Computed values

At the r²SCAN+rVV10 level, K2Pt3O8 (C2/m) shows a mean atomic volume of 14.9 Å3/atom.